Simulation summary

| formula | space group | system | method | remark | surface energy [J/m2] |
|---|---|---|---|---|---|
| Pt₉Si₂As₆(3 1 1) surface | Fm3̄m, cubic | - | r2SCAN+rVV10 | - | 1.3 |
| B₆AsP₅(0 1 0) surface | C222, orthorhombic | - | r²SCAN | may be polar | 2.4 |
| Mg₇MoSn₈Sb₁₆(1 2 0) surface | P4̄, tetragonal | - | r2SCAN+rVV10 | - | 0.7 |
| NaSbSe2 | P21/c | (100) surface | r2SCAN+rVV10 | - | 0.4 |
| Cs₃CaSn₂Br₉(1 1 1) surface | Pnma, orthorhombic | - | r2SCAN+rVV10 | - | 0.3 |
| Cs₂PbS₃(2 0 1̄) surface | C2/m, monoclinic | - | r²SCAN | - | 0.2 |
| Ti₃AlB₃Sb(0001) surface | P6̄m2, hexagonal | - | r²SCAN | - | 0.0 |
| NiBe₃(1 1 0) surface | Fm3̄m, cubic | without spin polarization | r²SCAN | - | 2.3 |
| HfZrAl₁₉B₄₂(1 2 1̄) surface | Pm, monoclinic | - | r²SCAN | perhaps lowered by a distortion | 1.6 |
| AgCuGaAlS₄(0 1 1) surface | P222₁, orthorhombic | - | r2SCAN+rVV10 | - | 0.6 |
| BeB2O4 | R-3 | (10-11) surface | r²SCAN | - | 1.5 |
| Hf₃HgB₅H(0001) surface | P3̄m1, trigonal | - | r²SCAN | - | 0.2 |
| Cs₆TlPb₅Br₁₈(1 0 1) surface | P1̄, triclinic | - | r2SCAN+rVV10 | - | 0.2 |
| Cs₄Pr₆OsI₁₃(0 1 0) surface | C2/m, monoclinic | - | r2SCAN+rVV10 | - | 0.2 |
| Rb₁₆B₈O₂₁(1̄ 1 1) surface | P1, triclinic | - | r²SCAN | may be polar | 0.4 |
| BN | F-43m | (331) surface | r2SCAN+D4 | may be polar | 4.3 |
| CrB-type ThCo(0 1 0) surface | - | without spin polarization | r2SCAN+rVV10 | - | 1.2 |
| Ti₂V₂AlC₃ MAX phase(101̄0) surface | - | - | r²SCAN | - | 2.2 |
| Ni2GaSi | P21/m | (10-1) surface, no spin | GGA-PBEsol | - | 1.9 |
| CaCuSF(1 0 1) surface | P4/nmm, tetragonal | - | r²SCAN | - | 0.8 |
| LiPt₂Al(1 1 1) surface | Fm3̄m, cubic | - | r²SCAN | - | 1.5 |
| Lu2Sc4ReN8 | C2/m | (001) surface | r²SCAN | - | 1.1 |
| Mg₂InNbN₄(2 1 3) surface | I4̄2m, tetragonal | - | r2SCAN+rVV10 | may be polar | 2.4 |
| Na2SnGeP2 | Pm | (11-1) surface | r2SCAN+rVV10 | may be polar | 0.7 |
| MoPt | Pmma | (001) surface | r²SCAN | - | 2.4 |
| HfZrSe₃S(0001) surface | P3m1, trigonal | - | r²SCAN | - | 0.0 |
| CsPt₃In₅Ga(0001) surface | P3̄m1, trigonal | - | r2SCAN+rVV10 | - | 0.1 |
| ThTc3B2 | P6/mmm | (21-31) surface | r²SCAN | - | 2.1 |
| Sr₄AcAsSe₄(0 0 1) surface | I4/mmm, tetragonal | - | r2SCAN+rVV10 | - | 0.5 |
| orthorhombic CaNbO₃(2 1 0) surface | - | - | r²SCAN | - | 1.4 |
| Co2Zn2B | C2/m | (100) surface | LDA | - | 1.1 |
| AgIn₂₃Sb₈S₄₈(0 1 1) surface | Pm, monoclinic | - | r²SCAN | - | 0.3 |